Calculated properties

Calculations on hexagonal Ni4Bi3Sb (P-6m2) with GGA-PBEsol yield a ρ of 11.11 g/cm³, an average nearest-neighbour interatomic distance of 2.606 Å, an a-axis length of 4.051 Å, a unit-cell edge length c of 10.34 Å and a mean bond length between the Ni site and its 8 nearest neighbours of 2.651 Å.
Calculations on orthorhombic V2O5 (Cmmm) with GGA-PBE yield a ρ of 3.702 g/cm³, an average nearest-neighbour interatomic distance of 1.820 Å, an a-axis length of 3.639 Å, a unit cell dimension b of 12.31 Å, a unit-cell edge length c of 3.642 Å and a mean bond length between the V site and its 6 nearest neighbours of 1.886 Å. Measurements on V2O5 (orthorhombic, Pmmn) find a density of 3.35 g/cm³.
Calculations on tetragonal NaAg2SbS4 (I-42m) (at 6 gigapascals) with GGA-PBE yield a ρ of 4.860 g/cm³, an average nearest-neighbour interatomic distance of 2.467 Å, a minimum distance from Ag to its nearest neighbors of 2.544 Å, a distance from Ag to its farthest first-shell neighbor of 2.544 Å and a ΔV/V of -19.73 %.
With GGA-PBE, we obtain for cubic Co3NiSi8 (Pm-3m) (under uniaxial strain of +1.6% in the [001] direction) a ρ of 4.887 g/cm³, an average nearest-neighbour interatomic distance of 2.329 Å, a minimum distance from Co to its nearest neighbors of 2.326 Å, a distance from Co to its farthest first-shell neighbor of 2.329 Å and an average transverse strain of -0.642 %.
With GGA-PBE, we obtain for LiYF4 (R-3m) a ρ of 3.597 g/cm³, an average nearest-neighbour interatomic distance of 2.252 Å, an a-axis length of 3.914 Å, a unit-cell edge length c of 17.94 Å and a mean bond length between the Li site and its 8 nearest neighbours of 2.414 Å. When LiYF4 (scheelite, I41/a) is measured, the density is 3.99 g/cm³ (300 K).
Calculations on orthorhombic TeSe3 (Fmmm) with r²SCAN yield a ρ of 5.998 g/cm³, an average nearest-neighbour interatomic distance of 2.815 Å, an a-axis length of 5.638 Å, a unit cell dimension b of 11.49 Å and a unit-cell edge length c of 12.47 Å.
Calculations on monoclinic BiBr (C2/m) with r²SCAN+D3(BJ) yield a ρ of 6.852 g/cm³, an average nearest-neighbour interatomic distance of 2.940 Å, an a-axis length of 13.70 Å, a unit cell dimension b of 4.239 Å, a unit-cell edge length c of 10.21 Å and a β angle of the conventional unit cell of 109.2 deg.
With GGA-PBEsol, we obtain for orthorhombic Ru2CoRh (Pmm2) (remark: not the ground state) a ρ of 11.94 g/cm³, an average nearest-neighbour interatomic distance of 2.571 Å, an a-axis length of 2.662 Å, a unit cell dimension b of 4.166 Å, a unit-cell edge length c of 4.566 Å and a mean bond length between the Rh site and its 12 nearest neighbours of 2.618 Å.